Computed values

At the rMS-RPBEl level, tetragonal Ca-Mg-Pb compound CaMgPb (No. 129) (under 2 GPa) shows an average DOS within approximately ±0.2 eV of the Fermi level of 0.191 states/eV per atom.
At the optB86b-vdW level, hexagonal V6Ge2P (No. 189) shows an average DOS within approximately ±0.2 eV of the Fermi level of 1.054 states/eV per atom.
At the HSE06 level, CdHg3ZnS5 (R3m) shows an average volume per atom of 25 Å³ per atom.
According to HSE06, B1 SrO (-0.5% uniaxial deformation along [110]) has a calculated direct gap Eg,dir of 4.877 eV. As measured, unstrained SrO (NaCl structure, Fm-3m) has a smallest direct gap of 5.79 eV (2 K, at X).
At the PET-OMat-S (machine-learned potential) level, tetragonal InGaAsP (No. 115) (+1.5% uniaxial deformation along [001]) shows an average volume per atom of 25 Å³ per atom.
According to PBEsol, tetragonal AgCuHgSiSe4 (No. 82) has a bulk modulus B of 64 GPa.
At the r2SCAN level, orthorhombic Ta-Mo-Pd compound TaMoPd2 (No. 65) shows a crystal density of 13.11 g/cm^3, a mean nearest-neighbour distance of 2.749 Å, a lattice constant a of 5.499 Å, a unit-cell parameter b of 8.162 Å, a lattice constant c of 2.763 Å and an average Pd-site bond length (12 nearest neighbors) of 2.800 Å.
According to r2SCAN, rhombohedral GaAl4N5 (gallium aluminum nitride) (No. 160) has a lowest Γ-point phonon frequency excluding acoustic modes (imaginary reported as negative) of 115.0 1/cm, an average lattice thermal conductivity at room temperature of 135.1 W m⁻¹ K⁻¹, an in-plane (⊥ c) lattice thermal conductivity at room temperature of 171.6 W m⁻¹ K⁻¹ and a lattice thermal conductivity (κxx + κyy + κzz)/3 at room temperature with one isotope per element of 140.2 W m⁻¹ K⁻¹.
At the PBEsol on HSE06 bands with spin–orbit coupling level, GeC (R-3m) (remark: doubtful) shows a ⟨μh⟩ in the strained plane (300 K) of 449.5 cm2/V·s and a mobility of holes along the normal to the strained plane at room temperature of 787.3 cm2/V·s.
At the r2SCAN level, Zr3Co (Cmcm) (+1.5% shear strain between [010] and [001]) shows a lowest Γ-point phonon frequency excluding acoustic modes (imaginary reported as negative) of 66.92 1/cm.
At the HSE06 level, trigonal V6CN2 (No. 149) shows an enthalpy of formation of -1.0 eV atom⁻¹.
At the r2SCAN level, orthorhombic RbLiI2 (rubidium lithium iodide) (No. 71) shows an average electronic part of the relative permittivity of 2.906 and a long-wavelength refractive index n∞ averaged over polarisation directions of 1.705.
According to TM, orthorhombic Li3BiTe4 (lithium bismuth telluride) (No. 65) (remark: doubtful: it includes the strain energy of another functional's geometry) has an enthalpy of formation of -0.6 eV atom⁻¹.
At the MS-PBEl level, VSn2S3Se3 (R3) (-1.2% biaxial strain in the (0001) plane) shows an average DOS within approximately ±0.2 eV of the Fermi level of 0.280 states/eV per atom.
According to SevenNet-l3i5 (machine-learned potential), Ag4SnGe (P1) has a highest Γ-point phonon frequency of the simulation cell of 121.7 1/cm and an enthalpy of mixing ΔH_mix from the C2/m end members Ag2Sn and Ag2Ge of -0.033 meV atom⁻¹.
According to r2SCAN, YSc3S4 (Pm-3m) has a bulk modulus B of 103 GPa.
According to HSE06, trigonal Ti2CN4 (No. 164) has a calculated direct gap Eg,dir of 2.707 eV and a hole effective mass (harmonic mean over directions) of 2.743 m_0.
At the PBEsol level, rhombohedral Sc2CdO4 (scandium cadmium oxide) (No. 160) shows a lowest Γ-point phonon frequency excluding acoustic modes (imaginary reported as negative) of 60.21 1/cm.
At the SCAN level, cubic Zr-Ni-Ag compound Zr2NiAg (No. 225) (remark: doubtful: it includes the strain energy of another functional's geometry) shows an enthalpy of formation of -0.1 eV atom⁻¹.
At the PBEsol level, trigonal Si2CGe (No. 156) ((0001) biaxial strain, ε = +1.6%) shows a ΔE vs. the undeformed cell of 4.256 meV atom⁻¹ and an average in-plane stress (tensile positive) of 3.000 GPa.
At the PBEsol level, monoclinic Na2HfCl2Br4 (No. 12) shows an enthalpy of formation of -1.7 eV atom⁻¹.
According to r2SCAN, YZnP (P-6m2) (on the lattice of YCuP) has a calculated band gap Eg of 0.0 eV.
At the PBEsol level, tetragonal Be2STe (No. 122) shows a Debye temperature from elastic constants of 446.0 K.
At the r2SCAN+SOC level, MnAu5 (Cmmm) shows an average DOS within approximately ±0.2 eV of the Fermi level of 0.344 states/eV per atom, a maximum atom-resolved spin moment of 4.291 μB and a largest magnitude of the atomic orbital moment μL of 0.015 μB.
According to PBEsol, cubic Mg-Sc-Ir-Pt compound MgScIrPt (No. 216) has a ⟨vF⟩ of 4.504 10⁵ m/s, a G_Hill of 33.38 GPa, a Young's modulus E in the Hill approximation of 93.57 GPa, a C11 of 164.3 GPa, a C12 of 155.2 GPa and a C44 of 90.59 GPa.
At the PET-OMAD-S (machine-learned potential) level, CuAgZnSiS4 (I-4) shows an average volume per atom of 19 Å³ per atom.
At the PET-MAD-S 1.6 (machine-learned potential) level, tetragonal La2ScInN4 (lanthanum scandium indium nitride) (No. 123) (remark: without LO-TO splitting) shows a highest optical phonon frequency at Γ of 448 1/cm.
According to PBEsol, trigonal Sc-Cd-Ga compound Sc2CdGa3 (No. 156) has an average volume per atom of 18 Å³ per atom.
According to PBEsol+SOC, hexagonal CaZnSi (calcium zinc silicide) (No. 194) has a calculated band gap Eg of 0.0 eV.
According to r2SCAN, TiCu3 (P63/mmc) has a ρph(300 K) in the ab plane of 40.41 micro-ohm cm, a phonon-induced electrical resistivity in the c direction at room temperature of 56.46 micro-ohm cm, a λ of 0.614 and a mean free path le of conduction electrons at room temperature of 2.409 nm.
According to HSE06, orthorhombic MnCd3O4 (manganese cadmium oxide) (No. 47) has a maximum atom-resolved spin moment of 4.487 μB.
At the PBEsol level, orthorhombic CaEuPdPtGe6 (No. 38) shows a bulk modulus B of 91 GPa.